First-principles data

hydroxylated α-cristobalite SiO2(101) (single silanols, 4.9 OH/nm²), band of the O-H stretch of weakly hydrogen-bonded OH bonded to Si (one mode per cell) at the reacting site before the step O-H* + RuCp2 → O-Ru(C5H5)* + CpH, 1.6 nm² cell by GGA-PBEsol (remark: not checked against measurements; rough, from few k-points) → in-plane infrared intensity I_x + I_y per cell 540 km/mol
Si(100)-(2×1), with one H on each dimer atom, band of the Si-H stretch of SiH bonded to three Si (one mode per cell) at the reacting site after the step Si-H* + SiMe3Cl → Si-SiMe3* + HCl, 1.2 nm² cell by rev-vdW-DF2 (remark: not checked against measurements; the product may have lower forms) → surface-normal component of the infrared intensity per cell 12 km/mol
hydroxylated α-Al2O3(0001) surface with 15.3 bridging OH groups per nm², band of the bend of OH bonded to two Al (the highest in wavenumber of 3 such; one mode per cell) at the reacting site after the step O-H* + SiMe3(NMe2) → O-SiMe3* + HNMe2, 1.4 nm² cell by GGA-PBEsol (remark: not checked against measurements; the product may have lower forms) → surface-normal component of the infrared intensity per cell 0.9 km/mol
m-HfO2(-111) surface without adsorbates, band of the skeletal bend at Mo bonded to Cl and four O (mixed with the skeletal bend at Hf bonded to seven O; one mode per cell) at the reacting site after the step MoO2Cl2 → MoO2Cl* + Cl*, 1.3 nm² cell by GGA-PBEsol (remark: not checked against measurements; the product may have lower forms; rough, from few k-points) → in-plane infrared intensity I_x + I_y per cell 13 km/mol